First-principles data

a-InGaZnO (In:Ga:Zn = 2:3:1), O atom (bonded to 3 In and 1 Ga; 1.94 Å from the defect) at interstitial H (charge -1; as a hydroxyl; nearest metals Ga at 2.3 Å, Ga at 2.4 Å, Ga at 2.5 Å, In at 2.5 Å and In at 2.8 Å) by HSE06 on r2SCAN geometries (remark: such values missed their lab check; a learned potential made the glass; it may ionize in a larger cell; metals trap two of the electrons, and in HSE06 such forms are almost never as stable as charge +1) -> ¹⁷O quadrupole coupling constant (C_Q) -3.12 MHz
low-density amorphous InGaZnO$_{4}$ (5.24 g/cm³), O atom (bonded to 2 In and 2 Zn; 2.76 Å from the defect) at an O vacancy holding two H (charge 0; as two H on metals; the missing O was bonded to 2 Ga and 1 Zn; nearest metals Ga at 1.9 Å, Zn at 2.1 Å, Ga at 2.2 Å, In at 3.4 Å and Ga at 3.7 Å) by r²SCAN (remark: such values missed their lab check; a learned potential made the glass) -> ¹⁷O quadrupole coupling constant (C_Q) -1.90 MHz, asymmetry parameter of the nuclear quadrupole interaction 0.82
amorphous In-Ga-Zn oxide (In:Ga:Zn = 2:1:2), O atom (bonded to 1 In, 1 Ga and 1 Zn; 2.98 Å from the defect) at an O vacancy holding one H (charge +1; as H on metal; the missing O was bonded to 1 In, 1 Ga and 2 Zn; nearest metals Zn at 2.0 Å, Zn at 2.0 Å, Ga at 2.2 Å, In at 2.9 Å and Zn at 3.1 Å) by r²SCAN (remark: such values missed their lab check; a learned potential made the glass; includes a lasting rearrangement of the glass) -> ¹⁷O quadrupole coupling constant (C_Q) 5.02 MHz, asymmetry parameter of the nuclear quadrupole interaction 0.06
amorphous gallium zinc oxide with an atomic Ga:Zn ratio of 5:1, O atom (bonded to 3 Ga; 2.54 Å from the defect) at interstitial H (charge +1; as a hydroxyl; nearest metals Ga at 2.3 Å, Ga at 2.4 Å, Ga at 2.5 Å, Ga at 2.5 Å and Ga at 3.1 Å) by HSE06 on r2SCAN geometries (remark: such values missed their lab check; a learned potential made the glass) -> ¹⁷O quadrupole coupling constant (C_Q) 5.83 MHz
amorphous In-Ga oxide (In:Ga = 1:1), O atom (bonded to 1 In and 3 Ga; 3.93 Å from the defect) at interstitial H (charge -1; as a hydroxyl; nearest metals Ga at 2.5 Å, In at 2.6 Å, Ga at 2.8 Å, In at 3.2 Å and In at 3.3 Å) by r²SCAN (remark: such values missed their lab check; a learned potential made the glass; metals trap two of the electrons, and in HSE06 such forms are almost never as stable as charge +1) -> ¹⁷O quadrupole coupling constant (C_Q) -3.29 MHz, asymmetry parameter of the nuclear quadrupole interaction 0.60
amorphous indium zinc oxide with an atomic In:Zn ratio of 1:5, O atom (bonded to 1 In and 3 Zn; 3.92 Å from the defect) at interstitial H (charge -1; as H on metal; nearest metals Zn at 1.6 Å, Zn at 1.9 Å, Zn at 2.4 Å, Zn at 2.4 Å and Zn at 2.9 Å) by HSE06 on r2SCAN geometries (remark: such values missed their lab check; a learned potential made the glass; usually not the lowest form at this charge; the sign means little, as η is near 1) -> ¹⁷O quadrupole coupling constant (C_Q) -1.41 MHz
a-InGaZnO (In:Ga:Zn = 2:1:1), O atom (bonded to 2 In and 1 Ga at 1.91 to 2.15 Å), pristine, quenched model 4 by r²SCAN (remark: such values missed their lab check; a learned potential made the glass) -> ¹⁷O quadrupole coupling constant (C_Q) 5.89 MHz, asymmetry parameter of the nuclear quadrupole interaction 0.59
amorphous In-Ga oxide (In:Ga = 1:5), O atom (bonded to 2 In and 2 Ga; 3.96 Å from the defect) at an O vacancy holding two H (charge +2; as one H on metal and a hydroxyl; the missing O was bonded to 1 In and 3 Ga; nearest metals Ga at 1.9 Å, Ga at 2.2 Å, Ga at 2.3 Å, In at 2.5 Å and Ga at 3.6 Å) by HSE06 on r2SCAN geometries (remark: such values missed their lab check; a learned potential made the glass; the sign means little, as η is near 1) -> ¹⁷O quadrupole coupling constant (C_Q) -2.18 MHz
amorphous indium zinc oxide with an atomic In:Zn ratio of 1:2, O atom (bonded to 1 In and 3 Zn; 2.64 Å from the defect) at an O vacancy holding two H (charge 0; as two H on metals; the missing O was bonded to 4 In; nearest metals In at 2.3 Å, In at 2.6 Å, In at 2.6 Å, In at 2.8 Å and Zn at 3.0 Å) by LAK on r2SCAN geometries (remark: such values missed their lab check; a learned potential made the glass; the sign means little, as η is near 1) -> ¹⁷O quadrupole coupling constant (C_Q) -1.97 MHz
am-Ga$_{2}$O$_{3}$, O atom (bonded to 3 Ga; 2.81 Å from the defect) (the higher in coupling of 2 such) at interstitial H (charge -1; as H on metal; nearest metals Ga at 1.6 Å, Ga at 2.2 Å, Ga at 2.5 Å, Ga at 2.6 Å and Ga at 3.2 Å) by LAK on r2SCAN geometries (remark: such values missed their lab check; a learned potential made the glass; usually not the lowest form at this charge; includes a lasting rearrangement of the glass) -> ¹⁷O quadrupole coupling constant (C_Q) 5.71 MHz
amorphous In-Ga-Zn oxide (In:Ga:Zn = 1:1:2), O atom (bonded to 2 In and 2 Zn; 3.16 Å from the defect) at an O vacancy (charge +2; the missing O was bonded to 1 In and 3 Zn; nearest metals Zn at 2.0 Å, Zn at 2.0 Å, Zn at 2.3 Å, In at 2.4 Å and In at 3.3 Å) by HSE06 on r2SCAN geometries (remark: such values missed their lab check; a learned potential made the glass; includes a lasting rearrangement of the glass) -> ¹⁷O quadrupole coupling constant (C_Q) 2.45 MHz
a-InGaZnO (In:Ga:Zn = 3:1:1), O atom (bonded to 2 In and 1 Zn at 1.92 to 2.15 Å), pristine, quenched model 1 by LAK on r2SCAN geometries (remark: such values missed their lab check; a learned potential made the glass) -> ¹⁷O quadrupole coupling constant (C_Q) 4.39 MHz
a-InGaZnO (In:Ga:Zn = 4:1:1), O atom (bonded to 2 In and 2 Zn; to 2 In and 1 Zn without the defect; 3.14 Å from the defect) at interstitial H (charge -1; as a hydroxyl; nearest metals In at 2.6 Å, In at 2.6 Å, Zn at 2.7 Å, In at 2.8 Å and In at 2.8 Å) by r²SCAN (remark: such values missed their lab check; a learned potential made the glass; metals trap two of the electrons, and in HSE06 such forms are almost never as stable as charge +1) -> ¹⁷O quadrupole coupling constant (C_Q) 3.12 MHz, asymmetry parameter of the nuclear quadrupole interaction 0.68
amorphous indium zinc oxide with an atomic In:Zn ratio of 5:1, O atom (of a hydroxyl; neighbours In at 2.27 Å (which has 5 O), In at 2.39 Å (6 O), In at 2.43 Å (6 O); H at 0.976 Å; 0.98 Å from the defect) at interstitial H (charge +1; as a hydroxyl; nearest metals In at 2.4 Å, In at 2.5 Å, In at 2.6 Å, In at 2.8 Å and In at 3.3 Å) by r²SCAN (remark: such values missed their lab check; a learned potential made the glass) -> ¹⁷O quadrupole coupling constant (C_Q) -5.72 MHz, asymmetry parameter of the nuclear quadrupole interaction 0.53
a-InGaZnO (In:Ga:Zn = 2:2:1), O atom (bonded to 1 In, 1 Ga and 2 Zn at 1.83 to 2.21 Å), pristine, quenched model 6 by r²SCAN (remark: such values missed their lab check; a learned potential made the glass) -> ¹⁷O quadrupole coupling constant (C_Q) -3.71 MHz, asymmetry parameter of the nuclear quadrupole interaction 0.77
a-InGaZnO (In:Ga:Zn = 1:4:1), O atom (bonded to 2 Ga and 1 Zn; 2.83 Å from the defect) at an O vacancy holding two H (charge +2; as one H on metal and a hydroxyl; the missing O was bonded to 3 Ga; nearest metals Ga at 1.8 Å, Ga at 2.4 Å, Ga at 2.8 Å, Ga at 2.9 Å and Ga at 3.1 Å) by r²SCAN (remark: such values missed their lab check; a learned potential made the glass) -> ¹⁷O quadrupole coupling constant (C_Q) 5.05 MHz, asymmetry parameter of the nuclear quadrupole interaction 0.31
a-InGaZnO (In:Ga:Zn = 1:3:2), O atom (bonded to 1 In, 1 Ga and 1 Zn; 3.02 Å from the defect) at an O vacancy (charge 0; the missing O was bonded to 1 In, 1 Ga and 2 Zn; nearest metals Ga at 1.4 Å, Zn at 1.4 Å, In at 2.5 Å, Zn at 2.7 Å and Zn at 3.4 Å) by r²SCAN (remark: such values missed their lab check; a learned potential made the glass) -> ¹⁷O quadrupole coupling constant (C_Q) 4.98 MHz, asymmetry parameter of the nuclear quadrupole interaction 0.16
am-In$_{2}$O$_{3}$, O atom (of a hydroxyl; neighbours In at 2.18 Å (which has 5 O), In at 2.20 Å (6 O), In at 2.25 Å (5 O); H at 0.972 Å; 0.97 Å from the defect) at interstitial H (charge +1; as a hydroxyl; nearest metals In at 2.6 Å, In at 2.6 Å, In at 2.7 Å, In at 3.1 Å and In at 3.3 Å) by r²SCAN (remark: such values missed their lab check; a learned potential made the glass) -> ¹⁷O quadrupole coupling constant (C_Q) -6.41 MHz, asymmetry parameter of the nuclear quadrupole interaction 0.50
amorphous gallium zinc oxide with an atomic Ga:Zn ratio of 2:1, O atom (bonded to 3 Ga; 2.86 Å from the defect) at an O vacancy holding one H (charge -1; as H on metal; the missing O was bonded to 3 Ga; nearest metals Ga at 1.4 Å, Ga at 1.6 Å, Ga at 2.2 Å, Ga at 3.4 Å and Zn at 3.4 Å) by HSE06 on r2SCAN geometries (remark: such values missed their lab check; a learned potential made the glass; metals trap two of the electrons, and in HSE06 such forms are almost never as stable as charge +1) -> ¹⁷O quadrupole coupling constant (C_Q) 5.71 MHz
amorphous In-Ga-Zn oxide (In:Ga:Zn = 4:2:3), O atom (bonded to 3 In and 1 Zn; 3.80 Å from the defect) at interstitial H (charge -1; as a hydroxyl; nearest metals Zn at 2.5 Å, In at 2.5 Å, In at 2.5 Å, In at 2.7 Å and Zn at 2.9 Å) by LAK on r2SCAN geometries (remark: such values missed their lab check; a learned potential made the glass; it may ionize in a larger cell; metals trap two of the electrons, and in HSE06 such forms are almost never as stable as charge +1) -> ¹⁷O quadrupole coupling constant (C_Q) 2.43 MHz
amorphous indium zinc oxide with an atomic In:Zn ratio of 2:1, O atom (bonded to 1 In and 2 Zn at 1.94 to 2.10 Å), pristine, quenched model 1 by r²SCAN (remark: such values missed their lab check; a learned potential made the glass) -> ¹⁷O quadrupole coupling constant (C_Q) 4.26 MHz, asymmetry parameter of the nuclear quadrupole interaction 0.84
amorphous In-Ga oxide (In:Ga = 3:1), O atom (bonded to 4 In; 3.80 Å from the defect) at interstitial H (charge +1; as a hydroxyl; nearest metals In at 2.5 Å, In at 2.7 Å, In at 2.7 Å, In at 2.9 Å and In at 3.0 Å) by HSE06 on r2SCAN geometries (remark: such values missed their lab check; a learned potential made the glass; includes a lasting rearrangement of the glass) -> ¹⁷O quadrupole coupling constant (C_Q) -2.43 MHz
a-InGaZnO (In:Ga:Zn = 5:1:6), O atom (bonded to 1 In and 3 Zn at 1.93 to 2.19 Å), pristine, quenched model 1 by LAK on r2SCAN geometries (remark: such values missed their lab check; a learned potential made the glass) -> ¹⁷O quadrupole coupling constant (C_Q) -2.37 MHz
a-InGaZnO (In:Ga:Zn = 1:3:6), O atom (bonded to 3 Ga and 1 Zn; to 2 Ga and 1 Zn without the defect; 3.00 Å from the defect) at interstitial H (charge -1; as H on metal; nearest metals Zn at 1.6 Å, Ga at 2.4 Å, Zn at 2.8 Å, Zn at 2.9 Å and Zn at 3.0 Å) by r²SCAN (remark: such values missed their lab check; a learned potential made the glass; usually not the lowest form at this charge) -> ¹⁷O quadrupole coupling constant (C_Q) -2.89 MHz, asymmetry parameter of the nuclear quadrupole interaction 0.76